Calculations on RaCd2Sb2 (P-3m1) with r2SCAN+rVV10 yield a splitting of the top two valence bands of 0.00 eV. With r²SCAN, we obtain for LiCeCd6 (P4/mmm) a g(E_F) of 0.37 per eV per atom. With r²SCAN, we obtain for Ag3SbS4 (I-42m) a convex hull distance ΔE_hull of 14 meV per atom, an atomization energy per atom of 3.05 eV/atom, a mass density of 4.91 g cm⁻³ and a formation energy with SOC of -0.173 eV/atom. Calculations on Sc2MgGaN (P4/mmm) with r²SCAN yield a mean atomic volume of 16.1 Å3/atom. Calculations on C9H6BrNO2 (P21/c) with r2SCAN+rVV10 yield an enthalpy of formation of -0.23 eV/atom. With r2SCAN shifted to the HSE06 gap, we obtain for BaSrZnF6 (P-31c) a refractive index perpendicular to the c axis at 589 nm of 1.45 and a refractive index n_c at 589 nm of 1.44. Calculations on Sc6PSe2S3 (C2/m) with r²SCAN yield a real part of the dielectric constant at a wavelength of 633 nm of -2.8 and an optical dielectric constant (imaginary part, 633 nm) of 3.5. Calculations on SnAsSe3 (P63mc) with r2SCAN+rVV10 yield a C11 of 85.2 GPa, a C12 of 41.6 GPa, a C13 of 24.1 GPa, a C33 of 44.5 GPa and a C44 of 13.1 GPa. In the lab, Pb3(AsO4)2 (P21/c) shows a refractive index of 2.14 (at 589 nm). With r2SCAN shifted to the HSE06 gap with spin–orbit coupling, we obtain for Pb3(AsO4)2 (lead(II) arsenate) (R-3m) a static refractive index n(0) of 2.18, a high-frequency dielectric constant of 4.75, a RI at 589 nm of 2.26, an optical birefringence (λ → ∞) of 0.051, a birefringence (λ = 589 nm) of 0.056 and a reciprocal dispersive power of 21. Calculations on YNb3Se6 (P63/mcm) with HSE06 yield a calculated minimum vertical gap between the valence and conduction bands of 1.31 eV and a bandgap calculated with spin–orbit coupling (SOC) of 0.73 eV. Calculations on C13H12Cl3N3Zn (P-1) with r2SCAN+rVV10 yield a convex hull distance ΔE_hull of 152 meV per atom, an atomization energy per atom of 4.90 eV/atom and a mass density of 1.80 g cm⁻³. With HSE06, we obtain for Fr3CeF6 (C2/m) a calculated energy band gap of 3.02 eV.